r2SCAN meta-GGA gives Sc3HfZr4 (Pmm2) a number of electrons in occupied 3d states per Sc atom of 1.9, an occupied Sc 3d band center relative to the Fermi level of -1.01 eV, a number of electrons in occupied 5d states per Hf atom of 3.2, an occupied Hf 5d band center relative to the Fermi level of -1.34 eV, a number of electrons in occupied 4d states per Zr atom of 3.1 and an occupied Zr 4d band center relative to the Fermi level of -1.21 eV.